{"formula": "GeSiO4(001)", "sg": "No. 4", "case": "14.1 Å thick", "xc": "DFT-PBEsol", "average nearest-neighbor distance ⟨dNN⟩ [angstrom]": 1.647, "separation of the film's two opposite outermost atomic planes [angstrom]": 13.67, "shortest interatomic contact [angstrom]": 1.619}
{"formula": "IrCoGeSi(100)", "sg": "No. 4", "case": "18.4 Å thick", "xc": "DFT-r2SCAN", "average nearest-neighbor distance ⟨dNN⟩ [angstrom]": 2.316, "separation of the film's two opposite outermost atomic planes [angstrom]": 17.56, "shortest interatomic contact [angstrom]": 2.240}